{"compound": "clean m-HfO2(001)", "system": "surface Hf atom (bonded to 6 O, and to F of the adsorbate; 1.2 Å below the adsorbate-free surface's top heavy atom) beside reacted NF3 (split into N (on O) and 3 × F (on Hf)), coverage 0.95 per nm²", "method": "HSE06 ΔSCF on r²SCAN+rVV10 geometries", "remark": "its lab check passed, but had no case like this; the surface is metastable, as it has a lower form; its calibration, in a metal, may not carry over; other products may be lower; less sure for a transition metal in a compound", "EB(Hf 4f7/2) (adsorbate-free surface E_vac = 0, calibrated to one experimental line) [eV]": 22.22}
{"compound": "α-quartz SiO2(10-10) with 7.6 vicinal OH/nm²", "system": "Si atom (in C5H16NSi, which has no bond to the surface; bonded to N and 3 C) of reacted SiMe3(NMe2) (turned into C5H16NSi (with H from the slab, with no bond to the surface)), coverage 0.76 per nm²", "method": "PBEsol ΔSCF on r²SCAN+rVV10 geometries", "remark": "its lab check passed, but had no case like this; other products may be lower", "EB(Si 2p3/2) (adsorbate-free surface E_vac = 0, calibrated to one experimental line) [eV]": 107.21, "Si 2p3/2 binding energy shift relative to the substrate peak [eV]": -1.32}
{"compound": "ferroelectric lithium tantalate", "system": "In atom occupying a Ta lattice site", "method": "HSE06", "Δr(In) from the lattice site, q = +2 [angstrom]": 0.29}
{"compound": "CCH2NH2 on Co/Si-terminated CoSi2(110)", "method": "optB88-vdW//rev-vdW-DF2", "remark": "the same calculation in rev-vdW-DF2 missed its lab check", "formation energy taking CH4(g), NH3(g) and H2(g) as reference states [eV]": 2.02}
{"compound": "grain-boundary diffusion of Co along the (10-12)[1-210] symmetric tilt boundary of hcp Ru", "method": "PBEsol", "remark": "the same calculation in r2SCAN missed its lab check", "ΔE_sub of Co relative to the most stable Co state there [eV]": 0.00, "E(Co_Ru + V_Ru pair) − E(most stable Co state there) [eV]": 1.63, "energy of the Co interstitial/interstitialcy relative to the lowest-energy Co configuration there [eV]": 3.31}
{"compound": "a-InGaZnO4 terminated by OH at an areal density of 6.9 nm⁻²", "system": "band of the bend of OH bonded to Ga and In (the lower in wavenumber of 2 such; one mode per cell) at the reacting site before the step O-GaMe2* + H2O → O-GaMe(OH)* + CH4 (earlier: GaMe3 binds at O-H and loses Me as CH4), 1.2 nm² cell", "method": "r²SCAN+rVV10", "remark": "such values missed their lab check in r2SCAN+rVV10; one small patch, and a learned potential made the glass", "ν̃_harm [cm-1]": 783, "harmonic wavenumber after deuteration (H → D) [cm-1]": 568}
{"compound": "diamond (carbon)", "system": "N on a lattice site neighboring an interstitial H atom, charge +1, C3v symmetry", "method": "PBEsol at r²SCAN's lattice", "hydrogen–nitrogen bond distance in the defect center [angstrom]": 1.096}
{"compound": "Si(100)-(2×1), with one OH and one H on each dimer, and every OH on the same side of the row", "system": "C atom (in a molecule with no bond to the surface; bonded to 2 N) of intact adsorbed 1,3-dimethylimidazol-2-ylidene, coverage 0.85 per nm²", "method": "r²SCAN on r²SCAN+rVV10 geometries", "remark": "the surface is metastable, as it has a lower form; at best metastable, as a reacted form is lower; less sure, as electrons probably drifted into a level that the hole pulls down", "q_Bader(C) with the core hole (hole charge included) [e]": -0.05, "ΔN_Bader of the adsorbate (core-hole state minus ground state, overestimates charge transfer)": 0.16}
{"compound": "amorphous In2O3", "system": "In atom (bonded to 5 O and 1 H; to 6 O without the defect; 1.96 Å from the defect) at an O vacancy with one H 3.3 Å away (charge -1; as H on metal; the missing O was bonded to 3 In; the metals nearest to the vacant site are In at 1.4 Å, In at 1.9 Å, In at 2.3 Å, In at 3.1 Å and In at 3.8 Å)", "method": "LAK on r²SCAN geometries", "remark": "such values missed their lab check, which had only other elements; a learned potential made the glass; metals trap two of the electrons, and in HSE06 such forms are almost never as stable as charge +1", "¹¹⁵In quadrupolar coupling constant C_Q [MHz]": 290}
{"compound": "pristine α-Al2O3(0001)", "system": "etch step COF2(g) → COF (on 1 Al and 1 O) + F (on 1 Al), with the surface's Al-Al, Al-O and Al-O parted (COF2 breaking its C-F bond), 1.37 nm² cell", "method": "RPBE//r²SCAN+rVV10", "remark": "not checked against measurements", "reactant adsorption energy (negative if bound) [eV]": -0.34, "energy of reaction (infinitely separated reactants to product) [eV]": -2.30}
{"compound": "*MoO2Br2 → *MoOBr2 + *O on NH*-precovered Mo(321), 12.6 NH* nm⁻²", "system": "1.11 nm² cell", "method": "rev-vdW-DF2", "remark": "this method missed its lab check on clean surfaces' barriers; the barrier may be far too high, as the top wasn't joined to the reactant; no saddle, as the path falls straight to the products", "apparent activation energy along the proposed path, relative to the reactant in the gas phase [eV]": -2.93}
{"compound": "bare rutile SnO2(110)", "system": "ordered monolayer of the thiol C11H25NS (R-SH → RS* + H*, R = 11-aminoundecyl, H* on a surface anion), 2.33 molecules per nm², 1 per cell", "method": "rev-vdW-DF2", "remark": "this kind of calculation missed its lab check; sensitive to the slab's thickness", "molecular layer thickness, taken as the vertical distance from the uncoated surface's top atom to the layer's top atom, H not counted [angstrom]": 7.1}